high-pressure δ-V2O5, temperature: 300 by derived from AMSET without the carriers' screening of phonons (r2SCAN's bands fitted to HSE06's, with spin-orbit coupling), and from the phonons' Boltzmann equation (r2SCAN+rVV10) => peak figure of merit with electrons at 900 K for the lattice scaled from 300 K 0.23
O4 Sb2 Zn1 (space group P42/mbc), temperature: 300 by derived from AMSET without the carriers' screening of phonons (r2SCAN's bands fitted to HSE06's, with spin-orbit coupling), and from the phonons' Boltzmann equation (r2SCAN) => peak figure of merit with electrons at 900 K for the lattice scaled from 300 K 0.42
Sn3SeS2 (space group Pnma), temperature: 300 by derived from AMSET without the carriers' screening of phonons (r2SCAN's bands fitted to HSE06's, with spin-orbit coupling), and from the phonons' Boltzmann equation (r2SCAN+rVV10) => peak figure of merit with electrons at 900 K for the lattice scaled from 300 K 1.26
I1 Sb1 Sr2 (space group R-3m), temperature: 300 by derived from AMSET without the carriers' screening of phonons (r2SCAN's bands fitted to HSE06's, with spin-orbit coupling), and from the phonons' Boltzmann equation (r2SCAN+rVV10) => peak figure of merit with electrons at 900 K for the lattice scaled from 300 K 1.37
Hf1 Se4 Sr2 (space group Pbam), temperature: 300 by derived from AMSET without the carriers' screening of phonons (r2SCAN's bands fitted to HSE06's, with spin-orbit coupling), and from the phonons' Boltzmann equation (r2SCAN+rVV10) => peak figure of merit with electrons at 900 K for the lattice scaled from 300 K 0.57
Ag2PdO3 (space group C2/m) by derived from AMSET without the carriers' screening of phonons (r2SCAN's bands fitted to HSE06's, with spin-orbit coupling), and from the phonons' Boltzmann equation (r2SCAN) => peak figure of merit with electrons at 900 K for the lattice scaled from 300 K 1.28
Ga12 Hg1 P4 Rb4 Sb6 (space group I-43m), temperature: 900, bands: hse06, carriers: electrons, doping: 19 by derived from AMSET without the carriers' screening of phonons (r2SCAN's bands fitted to HSE06's, with spin-orbit coupling), and from the phonons' Boltzmann equation (r2SCAN) => peak figure of merit with electrons at 900 K for the lattice scaled from 300 K 2.18
Li1 Mo1 O2 (space group P-1) by derived from AMSET without the carriers' screening of phonons (r2SCAN's bands fitted to HSE06's, with spin-orbit coupling), and from the phonons' Boltzmann equation (r2SCAN) => peak figure of merit with electrons at 900 K for the lattice scaled from 300 K 0.38